Simulation summary

crystal  case  theory  remark  Al 2p3/2 XPS peak position on a binding-energy scale zeroed at the adsorbate-free surface's vacuum level and calibrated with one measured line [eV]
amorphous Al₂O₃ with 7.2 F atoms/nm²  surface Al atom (bonded to 3 O, and to F of the adsorbate; 2.8 Å below the adsorbate-free surface's top heavy atom) beside reacted XeF2 (split into Xe (with no bond to the surface) and 2 × F (on Al)), coverage 0.90 per nm²  r2SCAN ΔSCF on r2SCAN+rVV10 geometries  its lab check passed, but had no case like this; one small patch, and a learned potential made the glass; the surface is metastable, as it has a lower form; its calibration, in a metal, may not carry over; other products may be lower  82.19